Computed values

When orthorhombic AuSr2Zn [Amm2] is calculated with r²SCAN, the electrons per atom (filled shells, Au 5d) is 9.9, the band centre from the Fermi level (filled shells, Au 5d) is -4.76 eV, the electrons per atom (filled shells, Zn 3d) is 10 and the band centre from the Fermi level (filled shells, Zn 3d) is -7.50 eV. We ran r²SCAN on orthorhombic AuScZr [Pnma] and found that its mean Bader basin volume (Sc) is 12.7 Å³, its mean Bader basin volume (Zr) is 16.6 Å³ and its mean Bader basin volume (Au) is 34.8 Å³. When Cs4U3NpS12 [Im-3m] is calculated with r2SCAN+rVV10, the effective density of valence states at 300 K is 1.3e+20 per cm³, the distance to the next valence band of its spin is 0.00 eV and the distance to the valence top of the other spin is 0.02 eV. When orthorhombic In3Rh4Y2 [Cmce] is calculated with r²SCAN, the electrons per atom (filled shells, In 5p) is 2.1 and the band centre from the Fermi level (filled shells, In 5p) is -3.02 eV. We ran r²SCAN on CaYAu4Zn2 [P4/mmm] (remark: elastically unstable) and found that its density is 11.1 g/cm³. We ran r2SCAN+rVV10 on triclinic C5H12CuN2O4 [P-1] and found that its electron density of states mass is 17 m_e, its effective density of conduction states at 300 K is 1.7e+21 per cm³, its distance to the next conduction band of its spin is 0.00 eV, its hole density of states mass is 19 m_e, its effective density of valence states at 300 K is 2.1e+21 per cm³ and its distance to the next valence band of its spin is 0.00 eV. When orthorhombic Au6CaSr5 [Immm] is calculated with r²SCAN, the permittivity at 633 nm (ε1) is -4.5 and the permittivity at 633 nm (ε2) is 4.6. We ran r2SCAN+rVV10 on Cs8Bi2Te [Immm] and found that its distance to the next valence band is 0.01 eV. We ran r²SCAN on tetragonal GaIrMn2 [P4/mmm] and found that its quadrupole coupling size (Ga) is 7.12 MHz and its highest NQR line (Ga) is 3.56 MHz. We ran r2SCAN + spin-orbit coupling on monoclinic CoGeLa2 [P2_1/m] and found that its magnetic anisotropy constant is 0.68 MJ/m³ and its magnetic anisotropy energy is 0.44 meV per magnetic atom. We ran r²SCAN on monoclinic Li5O4Sb [P2_1/m] and found that its electrons per atom (filled shells, Sb 5s) is 1.3, its band centre from the valence band top (filled shells, Sb 5s) is -6.88 eV, its electrons per atom (filled shells, Sb 5p) is 1.8, its band centre from the valence band top (filled shells, Sb 5p) is -3.84 eV, its electrons per atom (filled shells, O 2p) is 5.3 and its band centre from the valence band top (filled shells, O 2p) is -2.51 eV. When Tm3Ir3Ga8 [Immm] is calculated with r²SCAN, the shear modulus is 58.5 GPa, the Young's modulus is 150 GPa, the Poisson ratio is 0.28, the density is 11.1 g/cm³, the hydrostatic bulk modulus is 114 GPa and the universal anisotropy index is 0.20. When tetragonal Ni2TeY5 [I4/mcm] is calculated with r²SCAN (remark: metallic, and in good metals electrons carry most of the heat), the bulk over shear modulus is 2.82, the longitudinal sound speed is 4.02 km/s, the transverse sound speed is 1.97 km/s, the mean sound speed is 2.22 km/s, the Debye temperature is 227 K and the minimum lattice thermal conductivity is 0.53 W/(m K). We ran r²SCAN on orthorhombic IrMg2O8Rh [Cmmm] and found that its sunlight absorbed by an opaque piece is 63 %, its daylight through a 10 nm film is 39 %, its width of hyperbolic range is 0.00 eV and its mean interband ε2 from 800 to 2500 nm is 9.4. When monoclinic Au8Ge2In [C2/m] is calculated with r²SCAN, the volume is 18.3 Å³/atom. When tetragonal NbO2 [I4_1/amd] is calculated with r²SCAN, the reflectance (450 nm) is 19 %, the reflectance (550 nm) is 59 %, the reflectance (633 nm) is 72 % and the reflectance (650 nm) is 73 %. We ran r²SCAN on tetragonal CoIrScSi2 [I-4m2] and found that its bulk modulus is 184 GPa. When monoclinic Al3C3Sc4W2 [C2/c] is calculated with r²SCAN, the field gradient Vzz (W) is 11.9 ×10²¹ V/m² and the field gradient's asymmetry (W) is 0.79. When hexagonal AlMnNd3S7 [P6_3] is calculated with r²SCAN (remark: 4f levels left out; 4f moments left out), the gap slope with pressure is -1.2 meV/GPa, the calculated gap slope with log volume is 0.08 eV, the calculated least direct gap slope with log volume is 0.42 eV, the log moment slope with log volume is 0.17 and the hydrostatic bulk modulus is 61.1 GPa. We ran r²SCAN on Fe2RhPt6 [C2/m] and found that its site moments (Fe) is 3.47 μB and its site moments (Rh) is 0.99 μB. When TiV5Ir2 [P-4m2] is calculated with r²SCAN, the bulk modulus is 242 GPa. We ran r2SCAN+U on monoclinic O3PrV [P2_1/c] and found that its elastic constant (C46) is -4.2 GPa. We ran r2SCAN+rVV10 on monoclinic PdSbSe4 [C2/m] and found that its band centre from the Fermi level (filled shells, Se 4p) is -3.40 eV. We ran r2SCAN+rVV10 shifted to the HSE06 gap on monoclinic INb2Te6 [P2_1/c] and found that its calculated onset above band gap is 0.07 eV, its onset of direct absorption at 10 per μm is 1.27 eV, its direct absorption at 589 nm is 28 per μm and its efficiency of an ideal solar cell 0.5 μm thick by direct absorption is 30.2 %.